A defect pair of a H interstitial and a K atom occupying a Sn lattice site in α-SnO (charge 0) was studied in r²SCAN (remark: such values missed their lab check, which had only other elements), where its defect-induced change in the 3d binding energy of one tin atom 4.8 Å from the center of the defect (initial-state model, relative to the perfect crystal) equals 0.01 eV and its defect-induced change in the 3d binding energy of one tin atom 5.3 Å from the center of the defect (initial-state model, relative to the perfect crystal) equals -0.24 eV. Within r²SCAN on r²SCAN+rVV10 geometries, an F atom (bonded to Xe, and to Ti of the surface) of intact adsorbed XeF2 on hydroxylated anatase TiO2(001), with 4.7 terminal OH per nm² (coverage 0.78 per nm²) (remark: the real surface's full reconstruction is left out; at best metastable, as a reacted form is lower; less sure, as electrons probably drifted into a level that the hole pulls down) is found to have a QTAIM charge of F in the presence of the core hole, including the hole's charge of 0.00 e and an extra electrons in the adsorbate's Bader volumes with the core hole relative to the ground state (overestimate of charge transfer) of 0.23. An O atom (bonded to 3 In at 2.03 to 2.09 Å) in amorphous In2O3 (defect-free, quenched sample 6) was studied in r²SCAN (remark: such values missed their lab check; a learned potential made the glass), where its ¹⁷O C_Q equals 5.03 MHz and its electric field gradient asymmetry parameter equals 0.20. A Zn atom (bonded to 4 O; 2.49 Å from the defect) at interstitial H (charge +1; as a hydroxyl; nearest metals Zn at 2.2 Å, Zn at 2.4 Å, Zn at 2.4 Å, Zn at 2.5 Å and Zn at 3.2 Å) in amorphous oxide with a metal composition of In:Ga:Zn = 2:1:3 was studied in r²SCAN (remark: such values missed their lab check; a learned potential made the glass; includes a lasting rearrangement of the glass), where its zinc-67 quadrupolar coupling C_Q equals -18.1 MHz and its electric field gradient asymmetry parameter equals 0.44. A Bi atom occupying a Te lattice site in α-TeO2 [P41212] was studied in r²SCAN (remark: this charge state isn't settled), where its Q_Bader(Bi), q = +3 equals 2.11 e. Within RPBE-D3(0) on r²SCAN+rVV10 geometries, one O atom on free-standing graphene with a single C vacancy whose 3 rim atoms are replaced by N (remark: barely checked against measurements) is found to have a binding energy at the most stable site (relative to the free atom, positive if bound) of 2.96 eV, a ΔE relative to ½ O2, deepest site of -0.07 eV and a relative stability vs an adatom on the pristine sheet at the deepest site (negative = more stable) of -1.14 eV. An O atom (bonded to 2 Ga and 1 Zn; 3.77 Å from the defect) at interstitial H (charge +1; as a hydroxyl; nearest metals Ga at 2.5 Å, Ga at 2.5 Å, Ga at 2.8 Å, Zn at 3.1 Å and Zn at 3.3 Å) in amorphous Ga-Zn mixed oxide with a molar Ga-to-Zn ratio of 5:1 was studied in HSE06 on r²SCAN geometries (remark: such values missed their lab check; a learned potential made the glass), where its ¹⁷O C_Q equals 6.16 MHz. a near-interface V_P at the HfO2/InP(001) interface, In-terminated (8.0 Å into the InP from interface 1, the upper cation-terminated (001) face of InP against HfO2, at a site bonded to 4 In) was studied in HISS (remark: one site in one model; not converged with the cell's size; the same calculation in HSE06 missed its lab check), where its (+3/+1) charge transition level above the VBM of InP equals 0.44 eV and its (+1/-1) charge transition level above the VBM of InP equals 1.33 eV.